First-principles data

| Crystal | Symmetry | System | Functional | Remark | Result |
|---|---|---|---|---|---|
| 4H-SiC | - | Al<sub>Si</sub>–Be<sub>Si</sub> complex, in its lowest form at each charge | DFT-r2SCAN | the spin is unsure; not checked against measurements | relaxation volume in charge state 0 2.5 Å³; formation energy sensitivity to equibiaxial tensile strain in the (001) plane for the defect with charge 0, ∂E<sub>form</sub>/∂ε -19 meV/%; lowest slope of formation energy vs. tensile strain among defect orientations, uniaxial stress along [100], charge 0 -45 meV/%; strain sensitivity of the defect formation energy under [100] uniaxial tensile stress, signed maximum over orientations (q = 0) 11 meV/% |
| the reaction SiI3CH2CHCH2* → SiI2CH2CHCH2* + I* on Co/Si-terminated CoSi2(110) | - | - | rev-vdW-DF2 | - | Si-I bond length in the transition state (breaking bond) 2.56 Å; magnitude of the imaginary frequency at the transition state in the rigid-slab approximation 52 cm-1; Bader charge on the adsorbate in the transition state (net) -1.19 e; zero-point energy correction to the forward activation energy -0.03 eV |
| bare Cu(111) | - | C atom (in a molecule with no bond to the surface; bonded to H, N and C; one of 2 alike) of intact adsorbed pyrrole, coverage 1.14 per nm² | r²SCAN ΔSCF on r²SCAN+rVV10 geometries | not checked against measurements; a charge-transfer final state, so the main line may lie higher | core-level C 1s binding-energy shift (relative to C bonded to H, N and C in gaseous pyrrole, after adding the adsorbate-free surface's work function) -0.55 eV; final-state (screening) part of the C 1s shift (relative to C bonded to H, N and C in gaseous pyrrole, after adding the adsorbate-free surface's work function) -2.63 eV |
| amorphous solid Ta<sub>72</sub>N<sub>18</sub>O<sub>10</sub> | - | melt-quenched | DFT-PBEsol | a learned potential made the glass | separation of the closest pair of O atoms 2.25 Å; shortest O–N distance 2.33 Å; shortest O–Ta distance 1.96 Å; separation of the closest pair of N atoms 2.55 Å; shortest N–Ta distance 1.97 Å; separation of the closest pair of Ta atoms 2.57 Å |
| bare Al(111) | - | surface Al atom (bonded to 7 Al, and to F of the adsorbate; 0.3 Å above the adsorbate-free surface's top heavy atom) beside reacted SF6 (split into F3S (with no bond to the surface) and 3 × F (on Al)), coverage 0.91 per nm² | RPBE ΔSCF on r²SCAN+rVV10 geometries | its lab check passed, but had no case like this; other products may be lower | Al 2p3/2 binding energy (referenced to the Fermi level, calibrated to one measured line) 72.96 eV; XPS chemical shift of Al 2p3/2 from the substrate component 0.32 eV |
| monoclinic HfO<sub>2</sub> | - | Nb<sub>Hf</sub>–Sc<sub>Hf</sub> complex, in its lowest form at each charge | HSEsol | not checked against measurements | Ω<sub>rel</sub> for q = -1 with E<sub>F</sub> at the valence-band maximum 0.7 Å³; ΔV<sub>rel</sub> (q = -1, E<sub>F</sub> = E<sub>C</sub>) -1.1 Å³ |
| reaction SiH3SiH2* → SiH3* + SiH2* on Ni-terminated δ-Ni2Si(100) (axes b < a < c) precovered with 13.4 Si per nm² | - | 1.05 nm² cell | RPBE//rev-vdW-DF2 | the surface itself rearranges | E<sub>a</sub> from the adsorbed reactant 1.49 eV; activation barrier for the back reaction starting from separately adsorbed products 1.86 eV |
| cubic Y2O3 | Ia-3 | Ca on Y's site next to Ge on Y's site, charge +1, spin 1/2, on the Y site with 6 O at a mean 2.28 Å and the Y site with 6 O at a mean 2.28 Å, about C1 symmetry, nucleus: O with 1 Ge at 1.81 Å and 3 Y at 2.46 to 2.68 Å, 2.76 Å from the atom with the most spin | r²SCAN on HSE06 geometries | - | ¹⁷O quadrupole coupling constant -6.07 MHz; spin density integrated over the atom's Voronoi cell 0.067 electrons |
| protolytic ligand substitution of ReF<sub>6</sub>(g) with (CH<sub>3</sub>)<sub>3</sub>CNH<sub>2</sub>(g) that produces Re((CH<sub>3</sub>)<sub>3</sub>CNH)F<sub>5</sub>(g) and releases HF(g) | - | - | transition-state theory with Eckart tunneling on ωB97M-V//ωB97X-D3(BJ) | this method missed its lab check on rates; strong spin-orbit coupling is left out | log10 of the reaction efficiency k/k<sub>coll</sub> at 100 °C in the high-pressure limit -13.0; log10 of the reaction efficiency k/k<sub>coll</sub> at 200 °C in the high-pressure limit -11.6; log10 of the reaction efficiency k/k<sub>coll</sub> at 300 °C in the high-pressure limit -10.7; log10 of the reaction efficiency k/k<sub>coll</sub> at 400 °C in the high-pressure limit -10.0 |
| bixbyite In<sub>2</sub>O<sub>3</sub> | Ia-3 | Al<sub>In</sub>–N<sub>O</sub> complex, charge 0, spin 1/2, on the In site with 6 O at a mean 2.18 Å, about C1 symmetry, nucleus: O with 4 In at 2.16 to 2.24 Å, 2.97 Å from the atom with the most spin | DD-PBE0 on HSE06 geometries | - | ¹⁷O A<sub>iso</sub> -3.81 MHz; electron–nuclear dipolar coupling constant T for ¹⁷O (A∥ = A<sub>iso</sub> + 2T) -4.60 MHz; ¹⁷O quadrupole coupling constant 2.11 MHz; spin density integrated over the atom's Voronoi cell 0.023 electrons |
| TaN(100) (cubic, clean, distorted) | - | O atom (bonded to C, and to Ta of the surface; O-C 1.20 Å, O-surface Ta 2.28 Å; one of 2 alike) of intact adsorbed W(CO)6, coverage 0.65 per nm² | r²SCAN+rVV10 | the thin slab distorts; the surface is metastable, as it has a lower form; a lower magnetic state wasn't used | Δz above the uppermost heavy atom of the adsorbate-free surface 1.5 Å |
| zinc-blende GaAs | F-43m | B on Ga's site next to Cu on Ga's site, charge -1, Cs symmetry | RPBE at r²SCAN's lattice | - | average B–As bond length (4 bonds of the defect B, 64-site supercell, single k-point) 2.157 Å |
| sinoite (Si<sub>2</sub>N<sub>2</sub>O) | - | Cr<sub>Si</sub> defect, net spin 2 μB at charge 0 and 3 μB at charge -1 | DFT-HSE06 | such barriers missed their lab check, and real ones can be far lower | non-radiative electron-capture barrier by Marcus theory, starting from charge state 0 1.00 eV; classical activation energy for hole capture at charge -1, from the CC diagram 1.20 eV; E<sub>b</sub> (Marcus), hole capture, q = -1 1.00 eV |
| amorphous indium-gallium oxide (1:2 In:Ga) | - | O atom (bonded to 3 Ga; 3.86 Å from the defect) at interstitial H (charge -1; as a hydroxyl; nearest metals Ga at 2.4 Å, Ga at 2.5 Å, Ga at 2.6 Å, Ga at 2.6 Å and In at 2.8 Å) | DFT-r2SCAN | not checked against measurements; a learned potential made the glass; metals trap two of the electrons, and in HSE06 such forms are almost never as stable as charge +1; includes a lasting rearrangement of the glass; without the cell's charged background, about 0.2 eV higher per unit of positive charge; with the core hole its sign may differ | initial-state O 1s core-level shift (CLS) from the mean O binding energy in the defect-free film 0.67 eV; ΔE<sub>B</sub>(O 1s, initial state) with respect to the same site in the defect-free cell -0.11 eV |
| bare W(110) | - | F atom (bonded to W; F-W 1.84 Å; one of 2 alike) of intact adsorbed WF6, coverage 0.88 per nm² | RPBE ΔSCF on r²SCAN+rVV10 geometries | not checked against measurements; at best metastable, as a reacted form is lower | ΔBE(F 1s) vs. F bonded to W in WF<sub>6</sub>(g) (adsorbate-free surface work function Φ added) -3.72 eV |
| hexagonal La<sub>2</sub>O<sub>3</sub> | P-3m1 | F<sub>O</sub>–Zr<sub>La</sub> complex, charge -1, spin 1/2, on the O site with 6 La at a mean 2.73 Å, about C1 symmetry, nucleus: La with 7 O at 2.31 to 2.74 Å, 3.85 Å from the atom with the most spin | DFT-HSE06 | the cell is far too small for this state; the isotropic part lacks core polarization | smallest-magnitude principal value of the ¹³⁹La hyperfine tensor 22.0 MHz; intermediate-magnitude principal value of the ¹³⁹La hyperfine tensor 23.0 MHz; eigenvalue of the ¹³⁹La hyperfine interaction tensor with the largest absolute value 23.3 MHz |
| diamond cubic Si | Fd-3m | N on Si's site next to S on Si's site, charge 0, spin 1/2, about C3v symmetry, nucleus: Si with 4 Si at 2.36 to 2.37 Å, 5.92 Å from the atom with the most spin, mean of 6 alike | DFT-HSE06 | the cell is far too small for this state; sensitive to the k-mesh | spin density integrated over the atom's Voronoi cell 0.008 electrons; spin-up minus spin-down s occupation in the atom's PAW sphere 0.002 electrons; net p-electron spin within the atom's projector augmented-wave sphere 0.001 electrons |
| alpha-Ga<sub>2</sub>O<sub>3</sub> | R-3c | Cu<sub>i</sub> defect, charge +1 | HSE06 (partly with r²SCAN force constants) + T-matrix | not checked against measurements; the defect's scattering is probably a little low; a charged defect's resonance can depend on the cell's size; rough, as an atom is too loosely held to be harmonic | lowest frequency of resonant phonon scattering, identified from phase shifts, sharp or broad 1.8 THz |
| dissociation of Ru(cyclo[CH<sub>2</sub>CHCHCHCHCH])* into Ru* and cyclo[CH<sub>2</sub>CHCHCHCHCH]* on the Al/Ru-terminated RuAl(110) surface | - | - | r²SCAN+rVV10//rev-vdW-DF2 | this method puts whole depositions too far uphill; an adsorbate's ring lies on the surface, and has nearly left its metal; the slab's lower magnetic state isn't used | Δ<sub>r</sub>E for separately adsorbed species 0.41 eV |
| N-vacancy defect near the interface between Al<sub>2</sub>O<sub>3</sub> and Al<sub>0.25</sub>Ga<sub>0.75</sub>N(0001) | - | 3.5 Å into the Al0.25Ga0.75N from interface 2, the N face, (000-1), of Al0.25Ga0.75N against Al2O3, at a site bonded to 4 Ga, Fermi level at the VBM of Al0.25Ga0.75N, against N2 molecules | HISS | one site in one model; not checked against measurements | E<sub>form</sub>(q = +2) -0.86 eV; E<sub>form</sub>(q = +1) 0.55 eV; E<sub>form</sub>(q = 0) 4.47 eV; E<sub>form</sub>(q = -1) 8.30 eV |
| monoclinic InGaZnO<sub>4</sub> | P2/m | Vac<sub>O</sub>–Vac<sub>O</sub> complex, Ga and Zn ordered in rows, charge +1, spin 1/2, on the O site with 3 In and 1 Zn at a mean 2.12 Å and the O site with 3 In and 1 Zn at a mean 2.12 Å, about C2h symmetry, nucleus: O with 2 Ga at 1.90 to 1.91 Å and 1 Zn at 1.95 Å, 3.21 Å from the atom with the most spin, mean of 2 alike | r²SCAN on HSE06 geometries | this charge is never the stable one | ¹⁷O quadrupole coupling constant 5.51 MHz; spin density integrated over the atom's Voronoi cell 0.025 electrons |
| elementary step CF<sub>3</sub>C(O)CC(CF)O* → CC(O)CC(CF<sub>3</sub>)O* + F* on the Al/Cu-terminated θ-CuAl<sub>2</sub>(101) surface | - | - | rev-vdW-DF2 | this method missed its lab check | E<sub>a</sub> from the adsorbed reactant 0.23 eV |
| clean Ta(110) | - | Al atom (in C2H5Al; bonded to 2 C, and to 2 Ta of the surface) of reacted AlMe3 (split into C2H5Al (on Ta), H (on Ta) and CH3 (on Ta)), coverage 0.81 per nm² | r²SCAN ΔSCF on r²SCAN+rVV10 geometries | its lab check passed, but had no case like this; its calibration, in a metal, may not carry over; other products may be lower | Al 2p3/2 binding energy (referenced to the Fermi level, calibrated to one measured line) 72.31 eV |
| α-Al2O3 | R-3c | Zn on Al's site next to a vacancy of O, charge +2, spin 1/2, about C1 symmetry, nucleus: O with 3 Al at 1.85 to 1.99 Å and 1 Zn at 1.90 Å, 3.87 Å from the atom with the most spin, mean of 2 alike | DFT-HSE06 | - | net p-electron spin within the atom's projector augmented-wave sphere 0.165 electrons |
| splitting of surface-bound HCHO into surface-bound HCO and H on the rhodium (111) surface already carrying 1.9 cyclopentadienyl ligands per square nanometer | - | 1.57 nm² cell | harmonic transition-state theory on rev-vdW-DF2 | this method missed its lab check on clean surfaces' barriers | log10 k<sub>fwd</sub> (s⁻¹) at 200 °C 13.0; log10 k<sub>fwd</sub> (s⁻¹) at 300 °C 13.1; log10 k<sub>fwd</sub> (s⁻¹) at 400 °C 13.1; log10(k<sub>rev</sub>/s⁻¹) at 300 °C, per site at unit coverages 7.1 |
| SiO<sub>2</sub>(101) (α-cristobalite, 4.9 single silanols/nm²) | - | band of the antisymmetric Si-C stretch of CH3 bonded to Si (mixed with the rock of CH3 bonded to Si; skeletal bend at Si bonded to two C and two O; one mode per cell) at the reacting site after the step O-H* + SiMe3(OMe) → O-SiMe2(OMe)* + CH4, 1.6 nm² cell | DFT-PBEsol | the product may have lower forms | ⟨d⟩ of the stretching bonds 1.850 Å |
| cleavage of the Zr-O bond in ZrF<sub>3</sub>-OSi(OH)<sub>3</sub> (a model cluster for Zr silicate) by aqueous HCl | - | 3 further explicit waters, etchant at 1 mol/L, its parts already together, a path on which the metal first binds the new group | ωB97M-V/C-PCM//B3LYP-D4 | this method missed its lab check; includes the metal's uptake of water; the metal may hold too few waters; forms with a further bridge, which can be much lower, were left out | free energy of the pre-reaction complex with respect to the isolated reactants at 25 °C -97.9 kJ mol⁻¹; Gibbs free energy of the first transition state (Zr-Cl bond formation) relative to the separated reactants at 25 °C -60.5 kJ mol⁻¹; G<sub>rel</sub> of the 1st intermediate (intact bond, new metal-bound group other than H2O, T = 25 °C, referenced to separated reactants) -93.7 kJ mol⁻¹; ΔG of the second intermediate vs. separated reactants (bond intact, new ligand other than H2O on the metal, 25 °C) -102.5 kJ mol⁻¹; ΔG(separated reactants → Zr-O cleavage TS3) at 25 °C -92.0 kJ mol⁻¹; relative Gibbs energy of the post-reaction complex (25 °C, separated reactants as zero) -103.9 kJ mol⁻¹ |
| Ge dangling bond (backed by two Ge and one Si) with added OH near the interface of SiO2 on relaxed Si0.25Ge0.75(001) | - | 0.5 Å into the Si0.25Ge0.75 from interface 2 | DFT-r2SCAN | one site in one model; the site was built around H, so may be tight; a lower structure may be missing; the passivant doesn't stay bonded at the defect; the defect moves or rebonds away from this site; its rebonding leaves an atom further out short of a bond; its depth differs with its charge; not checked against measurements | dissociation energy into the defect plus a free OH radical (positive if bound), charge -1 conserved 2.60 eV |
| amorphous gallium-zinc oxide (1:1 Ga:Zn) | - | Zn atom (bonded to 4 O; 3.57 Å from the defect) at an O vacancy (charge +2; the missing O was bonded to 2 Ga and 2 Zn; nearest metals Ga at 1.9 Å, Zn at 2.2 Å, Zn at 2.3 Å, Ga at 3.3 Å and Zn at 3.6 Å) | LAK on r²SCAN geometries | such values missed their lab check; a learned potential made the glass; includes a lasting rearrangement of the glass | ⁶⁷Zn quadrupole coupling constant (C_Q) 35.2 MHz |
| the reaction Ni(tmeda)* → Ni* + tmeda* on Al-terminated NiAl(100) | - | tmeda: tetramethylethylenediamine | harmonic transition-state theory on rev-vdW-DF2 | this method missed its lab check on barriers | log10 k<sub>fwd</sub> (s⁻¹) at 200 °C 5.4; log10 k<sub>fwd</sub> (s⁻¹) at 300 °C 6.8; log10 k<sub>fwd</sub> (s⁻¹) at 400 °C 7.9; log10(k<sub>rev</sub>/s⁻¹) at 300 °C, per site at unit coverages 9.0 |
| Ir(CO)(ads) → Ir(ads) + CO(ads) on Ir(100) | - | - | optB88-vdW//rev-vdW-DF2 | this method puts whole depositions too far uphill | Δ<sub>r</sub>E for separately adsorbed species -0.08 eV |
| isolated Pt adatom at a close-packed step edge of V(110) | - | - | transition-state theory on r²SCAN+rVV10 with PBEsol's prefactor | this method missed its lab check on barriers | edge-diffusion jump rate per path along the base of the step at 25 °C 11000 s⁻¹; edge-diffusion jump rate per path along the base of the step at 100 °C 470000 s⁻¹; edge-diffusion jump rate per path along the base of the step at 250 °C 3.5e+07 s⁻¹; edge-diffusion jump rate per path along the base of the step at 400 °C 3.9e+08 s⁻¹ |